DFT results

Na₂PH (space group I4mm, #107)
functional: GGA-PBEsol
compression modulus: 22 GPa